Computed values

Within r²SCAN, oxygen impurity at the CSL Σ3 (112)[11̄0] symmetric tilt boundary in face-centred cubic iridium (on the most open Ir site of the GB, 1 solute/0.72 nm²) (remark: this method missed its lab check) is found to have an E_seg vs. substitutional solute in bulk Ir (E_seg < 0: segregation favored) of -0.52 eV.